First-principles data

SnTiSe$_4$ in P-3m1, trigonal, +1.5% biaxial strain in the (0001) plane by PBE+D3(BJ) → calculated band gap 0.00 eV
α-GeSe, -4.5% uniaxial strain along [001], other dimensions held by DFT-LDA → total energy per atom referenced to zero strain 8.579 meV atom⁻¹, σ$_{uniaxial}$ (tensile > 0) -2.850 GPa
PtVSi in F-43m, cubic, on the lattice of VCoSi by PET-OMat-S (machine-learned potential) (remark: without LO-TO splitting) → highest-frequency Γ mode without LO–TO splitting 413 1/cm
L12 MgAg3 in Pm-3m by MACE-MPA-0 (machine-learned potential) → lowest zone-center optical phonon frequency (negative if imaginary) 90.90 1/cm